DFT results

Calculations on Al2Pt2Zn [P-3m1, #164] (at 8 GPa) with HSEsol yield a C33 of 347.6 GPa, a C44 of 79.82 GPa, a Poisson's ratio (Voigt–Reuss–Hill average) of 0.336, a polycrystalline longitudinal elastic wave velocity vl of 5.198 km s⁻¹, a polycrystalline transverse sound velocity of 2.584 km s⁻¹ and a Debye temperature from elastic constants of 349.9 K. Calculations on AgLiP2Sr2 [P-6m2, #187] (on the lattice of LiBa2AgP2) with DFT (PBEsol) yield a C33 of 56.40 GPa, a C44 of 21.55 GPa, a Poisson's ratio (Voigt–Reuss–Hill average) of 0.177, a polycrystalline longitudinal elastic wave velocity vl of 4.200 km s⁻¹, a polycrystalline transverse sound velocity of 2.632 km s⁻¹ and a Debye temperature from elastic constants of 294.9 K. With r2SCAN meta-GGA, we obtain for La4AsS7 [P-4m2] a C33 of 144.3 GPa, a C44 of 40.85 GPa, a Poisson's ratio (Voigt–Reuss–Hill average) of 0.283, a polycrystalline longitudinal elastic wave velocity vl of 5.194 km s⁻¹, a polycrystalline transverse sound velocity of 2.857 km s⁻¹ and a Debye temperature from elastic constants of 333.3 K. Calculations on AlFe2GaRh2Ti2 [P-4m2, #115] with r2SCAN meta-GGA yield a C33 of 380.6 GPa, a C44 of 130.8 GPa, a Poisson's ratio (Voigt–Reuss–Hill average) of 0.252, a polycrystalline longitudinal elastic wave velocity vl of 6.888 km s⁻¹, a polycrystalline transverse sound velocity of 3.968 km s⁻¹ and a Debye temperature from elastic constants of 557.6 K. Calculations on Ta4Sb2AsP [P-3m1] (on the lattice of Hf4Sb2AsP) with r2SCAN meta-GGA yield a C33 of 133.9 GPa, a C44 of 51.17 GPa, a Poisson's ratio (Voigt–Reuss–Hill average) of 0.339, a polycrystalline longitudinal elastic wave velocity vl of 3.637 km s⁻¹, a polycrystalline transverse sound velocity of 1.795 km s⁻¹ and a Debye temperature from elastic constants of 217.1 K. With HSEsol, we obtain for CuPt5 [P4/mmm, #123] a C33 of 305.0 GPa, a C44 of 63.22 GPa, a Poisson's ratio (Voigt–Reuss–Hill average) of 0.408, a polycrystalline longitudinal elastic wave velocity vl of 4.113 km s⁻¹, a polycrystalline transverse sound velocity of 1.623 km s⁻¹ and a Debye temperature from elastic constants of 225.8 K. With DFT (PBEsol), we obtain for BaPPt2 [I41/amd, #141] a C33 of 221.9 GPa, a C44 of 12.31 GPa, a Poisson's ratio (Voigt–Reuss–Hill average) of 0.395, a polycrystalline longitudinal elastic wave velocity vl of 3.692 km s⁻¹, a polycrystalline transverse sound velocity of 1.540 km s⁻¹ and a Debye temperature from elastic constants of 175.8 K. With DFT (PBEsol), we obtain for AsC4HfZr7 [R3m, #160] a C33 of 181.8 GPa, a C44 of 64.16 GPa, a Poisson's ratio (Voigt–Reuss–Hill average) of 0.239, a polycrystalline longitudinal elastic wave velocity vl of 5.884 km s⁻¹, a polycrystalline transverse sound velocity of 3.444 km s⁻¹ and a Debye temperature from elastic constants of 440.1 K. With DFT (PBEsol), we obtain for TiNiAl [P63/mmc] (on the lattice of TiPdAl) a C33 of 150.4 GPa, a C44 of 20.52 GPa, a highest spin magnetic moment among all atomic sites of 0.000 Bohr magnetons, a Poisson's ratio (Voigt–Reuss–Hill average) of 0.328, a polycrystalline longitudinal elastic wave velocity vl of 5.353 km s⁻¹ and a polycrystalline transverse sound velocity of 2.711 km s⁻¹. Calculations on InLu5Ru4 [P4/mmm, #123] with DFT (PBEsol) yield a C33 of 132.2 GPa, a C44 of 52.53 GPa, a Poisson's ratio (Voigt–Reuss–Hill average) of 0.299, a polycrystalline longitudinal elastic wave velocity vl of 3.826 km s⁻¹, a polycrystalline transverse sound velocity of 2.048 km s⁻¹ and a Debye temperature from elastic constants of 255.0 K. With r2SCAN meta-GGA, we obtain for Al6CoPt2Ru [P3m1, #156] a C33 of 295.1 GPa, a C44 of 72.34 GPa, a Poisson's ratio (Voigt–Reuss–Hill average) of 0.304, a polycrystalline longitudinal elastic wave velocity vl of 5.764 km s⁻¹, a polycrystalline transverse sound velocity of 3.061 km s⁻¹ and a Debye temperature from elastic constants of 411.6 K. With r2SCAN meta-GGA, we obtain for AgK5O2Se [P4/mmm, #123] (on the lattice of K5AgO2Po) a C33 of 46.99 GPa, a C44 of 7.87 GPa, a Poisson's ratio (Voigt–Reuss–Hill average) of 0.259, a polycrystalline longitudinal elastic wave velocity vl of 3.604 km s⁻¹, a polycrystalline transverse sound velocity of 2.056 km s⁻¹ and a Debye temperature from elastic constants of 217.7 K. With DFT (PBEsol), we obtain for Al5Pt2Ta [I4/mmm, #139] a C33 of 183.1 GPa, a C44 of 86.87 GPa, a Poisson's ratio (Voigt–Reuss–Hill average) of 0.283, a polycrystalline longitudinal elastic wave velocity vl of 5.099 km s⁻¹, a polycrystalline transverse sound velocity of 2.804 km s⁻¹ and a Debye temperature from elastic constants of 375.8 K. Calculations on YScCS [P63mc] with DFT (PBEsol) yield a C33 of 256.0 GPa, a C44 of 85.30 GPa, a Poisson's ratio (Voigt–Reuss–Hill average) of 0.222, a polycrystalline longitudinal elastic wave velocity vl of 7.254 km s⁻¹, a polycrystalline transverse sound velocity of 4.336 km s⁻¹ and a Debye temperature from elastic constants of 558.7 K. Calculations on YPdSi [P63/mmc] with r2SCAN meta-GGA (remark: doubtful: it relaxed to a cell whose proportions differ from the given one's by over 8%) yield a C33 of 105.4 GPa, a C44 of 44.81 GPa, a Poisson's ratio (Voigt–Reuss–Hill average) of 0.336, a polycrystalline longitudinal elastic wave velocity vl of 5.096 km s⁻¹, a polycrystalline transverse sound velocity of 2.533 km s⁻¹ and a Debye temperature from elastic constants of 311.7 K. With DFT (PBEsol), we obtain for Ba3CaS4 [P4/mmm, #123] a C33 of 109.1 GPa, a C44 of 19.63 GPa, a Poisson's ratio (Voigt–Reuss–Hill average) of 0.261, a polycrystalline longitudinal elastic wave velocity vl of 4.585 km s⁻¹, a polycrystalline transverse sound velocity of 2.607 km s⁻¹ and a Debye temperature from elastic constants of 278.5 K.